Computed values

sixfold-coordinated site on ScF3(100), reaction ScBr* + F* + SiBr4(g) → ScBr2* + SiFBr3(g) at a top Sc atom (originally bonded to 6 F), surface unit cell of 1.62 nm²
functional: RPBE//r2SCAN+rVV10
remark: not checked against measurements
reaction energy of the ligand's uptake: 0.19 eV

antiferroelectric ZrPbO3, Au substituting for Pb, 4h site, CN = 8 (O), d_avg = 2.73 Å
functional: r2SCAN with HSE06 band edges
remark: spin-orbit coupling matters here, and is left out; less sure for a partly filled d or f shell; the host's gap is unsure; this method missed its lab check
transition level above valence band (+3/+1): 0.49 eV
transition level below conduction band (+3/+1): 3.36 eV
transition level above valence band (+1/-1): 1.29 eV
transition level below conduction band (+1/-1): 2.56 eV
transition level above valence band (-1/-3): 2.60 eV
transition level below conduction band (-1/-3): 1.26 eV

single Re atom adsorbed on clean orthorhombic NiSi(010) (Pnma axes, b shortest)
functional: RPBE
remark: the same calculation in r2SCAN+rVV10 missed its lab check on metal adatoms; probably depends on the cell's size; the thin slab distorts; the surface is metastable, as it has a lower form
adsorption energy from the free atom (negative if bound): -6.172 eV

amorphous In-Ga-Zn oxide (In:Ga:Zn = 4:1:1), O atom (bonded to 3 In at 2.07 to 2.25 Å), defect-free, quenched sample 6
functional: HSE06 on r2SCAN geometries
remark: such values missed their lab check; a learned potential made the glass; the sign means little, as η is near 1
quadrupole coupling C_Q of ¹⁷O: 3.20 MHz

a shorted capacitor of wurtzite AlN (0001) between RhAl(110) electrodes, 8 cation planes thick, CsCl-type RhAl strained to fit the film, abrupt single-domain model, polarized from bottom to top, with one N vacancy in the outermost layer at the top interface, one per 83 Å², neutral cell, planes counted from the interface that the polarization points away from
functional: r2SCAN+rVV10
remark: not checked against measurements; the electrode is strained by up to 6.4%
defect-induced band shift relative to the Fermi level in cation plane 1: 0.00 eV
defect-induced band shift relative to the Fermi level in cation plane 2: -0.02 eV
defect-induced band shift relative to the Fermi level in cation plane 3: -0.04 eV
defect-induced band shift relative to the Fermi level in cation plane 4: -0.06 eV
defect-induced band shift relative to the Fermi level in cation plane 5: -0.08 eV
defect-induced band shift relative to the Fermi level in cation plane 6: -0.10 eV

diamond-cubic Ge (Fd-3m, No. 227), substitutional S atom paired with a substitutional Sn atom, total spin moment of 1 μB in the +1 charge state and 0 μB in the 0 charge state
functional: HISS
remark: it has rearranged away from the named sites; this method missed its lab check
transition level above valence band (+1/0): 0.61 eV
transition level below conduction band (+1/0): 0.45 eV

gaseous SbCl2(NMe2), name: dichloro(dimethylamido)antimony
functional: G0W0@ωB97X-D3(BJ)//ωB97X-D3(BJ)
remark: not checked against measurements
binding energy of occupied level 14 (counted from the highest, with levels of like energy grouped): 23.4 eV
binding energy of occupied level 15 (counted from the highest, with levels of like energy grouped): 24.4 eV
binding energy of occupied level 16 (counted from the highest, with levels of like energy grouped): 25.1 eV
binding energy of occupied level 17 (counted from the highest, with levels of like energy grouped): 28.1 eV

TiF4 on the Al-terminated (110) surface of Al3Ti precovered with 17.1 H/nm², 1.4 nm² surface supercell
functional: optB88-vdW//rev-vdW-DF2
remark: the same calculation in rev-vdW-DF2 missed its lab check on clean surfaces; the search may have missed a lower arrangement of the layer
adsorption energy (negative if bound): -1.16 eV

VC (Fm-3m, No. 225), decohesion between adjacent (110) planes, both surfaces V–C terminated, initial interplanar distance 1.47 Å at the cleavage plane
functional: r²SCAN
remark: not checked against measurements; r2SCAN probably overstates the clean faces' magnetism; the slab has begun to turn into another phase
relaxed work of separation (both faces together, in the 1×1 cell): 6.45 J/m²
rigid work of separation (both faces together, unrelaxed): 7.46 J/m²
rigid work of separation per broken bond: 1.41 eV

bixbyite In2O3 (Ia-3, No. 206), Ag substituting for In, 6-fold O-coordinated In site, mean distance 2.18 Å, total magnetic moment 1 μB for q = +1 and 0 μB for q = 0, metastable configuration for q = 0
functional: DD-r2SCAN
transition level above valence band (+1/0): 1.47 eV
transition level below conduction band (+1/0): 2.05 eV

atomic fluorine occupying a subsurface interstice of silicon/titanium-terminated Ti5Si3(0001), F adlayer at 4.2 at./nm² (2 at./cell), most weakly held atom buried at its energetically preferred site 2.15–4.3 Å down, rest of the layer still on the surface
functional: rev-vdW-DF2
height of F above the clean surface's top atoms: -3.82 Å
distance from F to the nearest Ti: 2.25 Å
distance from F to the nearest other F of the layer: 4.79 Å
Bader charge of F: -0.87 e

MgO (Fm-3m, No. 225), N substituting for O paired with Ti substituting for Mg, charge -1, spin 1, about C2 symmetry, nucleus: Mg with 1 N at 2.07 Å and 5 O at 2.13 to 2.15 Å, 2.93 Å from the atom with the most spin, mean of 2 alike
functional: DD-PBE0 on HSE06 geometries
quadrupole coupling eQVzz/h of ²⁵Mg: -8.91 MHz
net spin on the atom (in its Voronoi cell): 0.006 electrons

O vacancy with 2 N in place of 2 O beside it near the interface of Al2O3 on Si(001), depth 0.2 Å into a-Al2O3 above interface 1, the upper Si(001) face
functional: TASK
remark: one site in one model; shallow levels aren't counted; includes a wider rearrangement of the stack; its rebonding leaves an atom further out short of a bond
stable charge with the Fermi level at the VBM of Si: 1 e
stable charge with the Fermi level at the CBM of Si: -2 e

BN (F-43m, No. 216), Mg substituting for B paired with a H interstitial defect, charge -2, Cs symmetry, local vibrational mode: the highest of 3, mainly a stretch of B-H
functional: r²SCAN
remark: rough, as the stretch pulls hard on its neighbours
harmonic wavenumber: 2834 cm-1
harmonic wavenumber (D in place of the defect's H): 2048 cm-1
harmonic wavenumber (¹⁰B in place of ¹¹B at a B 1.16 Å from the defect's H): 2839 cm-1

elementary step H2O* + Cl* ⟶ HCl* + OH* on Cl-precovered Ir(111) at 7.8 Cl per nm², 1.03 nm² surface supercell
functional: RPBE//rev-vdW-DF2
remark: not checked against measurements; the layer rearranges into a higher form than its reference, and a lower one may exist; the search may have missed a lower arrangement of the layer
reaction energy (each species adsorbed separately): 0.63 eV

slab of Si(110) whose top-layer atoms are each capped with one H, etch step (*Si)Si(OH)3 + H2O(g) + NH3(g) → *SiH + NH3(g) + Si(OH)4(g) (H2O breaking the last Si-Si back bond, with NH3 as the proton's relay; once the site has reacted with 2 H2O), 1.25 nm² supercell
functional: rev-vdW-DF2//r2SCAN+rVV10
remark: r2SCAN+rVV10 missed its lab check on barriers; a higher saddle may lie on the way; the saddle covers only a later part of the step
activation barrier (from the start of the path): 0.80 eV
transition-state energy (relative to the separated reactants): -0.94 eV